When Lu2Si2O7 (C2/m) is calculated with AM05 (remark: doubtful: it includes the strain energy of another functional's geometry), the formation energy is -3.2 eV/atom. When Si4C2SnGe (Pm) is calculated with PBE+D3(BJ), the formation energy is 0.3 eV/atom. We ran PET-OMat-S (machine-learned potential) on tetragonal SiS2 (I-42d) and found that its formation energy is -0.6 eV/atom. In experiments on SiS2 (Ibam), the formation enthalpy is -250.6 kJ/mol (298 K). We ran LDA on In2Ga3P5 (R3m) (remark: doubtful: it includes the strain energy of another functional's geometry) and found that its formation energy is -0.3 eV/atom.